Simulation summary

| Compound | Space group | Theory | Remark | Formation energy [eV per atom] |
|---|---|---|---|---|
| Ca<sub>4</sub>Pt | Pm-3m, No. 221 | SCAN | doubtful: it includes the strain energy of another functional's geometry | -0.53 |
| CaAuZn2Pb | I4mm | MACE-MPA-0 (machine-learned potential) | - | -0.33 |
| Hf<sub>2</sub>ZrAl<sub>6</sub> | P6/mmm, No. 191 | PET-OMat-S (machine-learned potential) | - | -0.37 |
| ordered Mg<sub>0.5</sub>Hg<sub>0.5</sub>S | I4<sub>1</sub>/amd, No. 141 | PET-OMAD-S (machine-learned potential) | - | -0.75 |
| Rh2CdIn | P4/mmm | r2SCAN | - | -0.38 |
| ordered Sn<sub>0.4</sub>Si<sub>0.2</sub>Ge<sub>0.4</sub> | R3m, No. 160 | HSE06 | - | 0.12 |
| Hf<sub>5</sub>Ga<sub>2</sub>C<sub>3</sub> | R-3m, No. 166 | optB88-vdW | doubtful: it includes the strain energy of another functional's geometry | -0.90 |
| Ni<sub>2</sub>InSn | P6<sub>3</sub>/mmc, No. 194 | LDA | - | -0.22 |
| Ca<sub>3</sub>AuSn<sub>2</sub> | P4/mmm, No. 123 | BEEF-vdW | - | -0.67 |
| AgK2Rb2F5 | C2/m | r2SCAN | - | -2.53 |
| ordered GaAs<sub>0.75</sub>Sb<sub>0.25</sub> | P-4m2, No. 115 | r2SCAN | - | -0.37 |
| HgZn<sub>3</sub>OTe<sub>3</sub> | R3m, No. 160 | SevenNet-l3i5 (machine-learned potential) | - | -0.36 |
| TaMo<sub>4</sub>CN<sub>4</sub> | P3m1, No. 156 | mBEEF | doubtful: it includes the strain energy of another functional's geometry | -0.43 |
| ZrTiPd2Cu2Al2 | P-4m2 | vdW-DF-C09 | doubtful: it includes the strain energy of another functional's geometry | -0.57 |
| Hf2MoCN2 | Imm2 | PBEsol | - | -1.18 |
| TiVC2 | P63/mmc | LDA | doubtful: it includes the strain energy of another functional's geometry | -0.74 |